DFT results

Crystal  Space group  Method  Remark  Mean magnitude of the group velocity on the Fermi surface [10⁵ m/s]
Hf2RhTi  P4/mmm, No. 123  DFT (LDA)  doubtful  2.672